Task: estimate the HSE06 result for Mg$_{2}$Si$_{2}$Sb$_{3}$P (space group C2).
Answer: volume per atom 27.4 Å3/atom

Q: What does r2SCAN give for Cu$_{7}$Ag (111) (space group Pmmm)?
A: The work function is 4.53 eV.

When BP (adamantine, F-43m) is measured, the band gap is 2.0 eV (300 K).
Q: What does HSE06 give for wurtzite BP (space group P63mc)?
A: The theoretical energy band gap is 1.69 eV.

Q: What does r2SCAN+rVV10 give for Ho$_{2}$GaTe (space group Cmcm)?
A: The rigidity modulus is 46 GPa and the Young's modulus (Y) is 114 GPa.